DFT results

formula & symmetry & method & remark & total energy with respect to the P21/m structure [meV atom⁻¹] \\
\hline
CaSnS$_{2}$ & P4/mmm, #123 & RPA@r2SCAN & doubtful: it includes the strain energy of another functional's geometry & -13.61 \\
AuSn2Bi & R-3m & PET-OMat-S (machine-learned potential) & - & 82.13 \\